First-principles data

| formula | symmetry | functional | mean interband ε″ (800–2500 nm) |
|---|---|---|---|
| Sc4AsSe2 | Cmcm | r2SCAN | 28 |
| TaTiS3 | P2_1/m | r2SCAN | 27 |
| Ca3Ge3Si | C2/m | r2SCAN | 23 |
| AgCrY2C | P4/mmm | r2SCAN | 18 |
| AlPd12Zr3 | P4/mmm | r2SCAN | 19 |
| InRhTb | P-62m | r2SCAN | 45 |
| IrLa2Ge3 | Pmm2 | r2SCAN | 31 |
| Pt10LaCaSb2 | R-3 | r2SCAN | 44 |
| Fe2C (diiron carbide) | P-31m | r2SCAN | 37 |
| AuAgPd2 | P4/mmm | r2SCAN | 26 |
| Zr4AlPN2 | P-6m2 | r2SCAN | 36 |
| Sn2NiY | Immm | r2SCAN | 24 |
| PdHfGe | P-62m | r2SCAN | 32 |
| SnAlPd5 | P4/mmm | r2SCAN | 34 |
| ZnAg2Sr4 | R-3m | r2SCAN | 35 |
| ordered Y3PTe1.5Se0.5 | C2/m | r2SCAN+rVV10 | 16 |